At the MACE-MPA-0+D3(BJ) (machine-learned potential) level, ordered Hf₀.₅Zr₀.₅O₂ in Pc, no. 7 shows a mean atomic volume of 11.3 Å³ per atom. At the LDA level, MoSeTe in Pnma, no. 62 shows a DOS near EF (about ±0.4 eV) of 0.328 states/eV per atom. According to revPBE, neutral Al on the In site in AlGaIn₂O₆ in P-6m2, no. 187 (30-atom cell, from the pure elements) (remark: doubtful: it includes the strain energy of another functional's geometry) has a defect formation energy of -3.56 eV. According to PBEsol, a (10-10) film of Pd (about 9 Å thick, with Co for the outermost Pd) has an electron work function of 5.04 eV.